Calculated properties

We ran DFT (r2SCAN) on the (11-20) surface of WTiC2 in P-6m2 (3.6 Å film) and found that its E_vac − E_F is 4.18 eV.

When a two-dimensional crystal of monoclinic Sn2VS3Se3 in Cm (2 layers) is calculated with PBE+D3(BJ), the E_vac − E_F is 5.49 eV.

Experimentally, InSb (F-43m) has a work function of 4.62 eV. We ran optB86b-vdW on a (010)-oriented surface of orthorhombic InSb in Pmmn (6.1 Å film) and found that its E_vac − E_F is 5.04 eV.

We ran DFT-PBE on Vac_Sb^0 (next to 3 Se and 3 Te) in a sheet of Sb2SeTe2 (35-atom cell) (remark: doubtful) and found that its E_vac − E_F is 5.27 eV.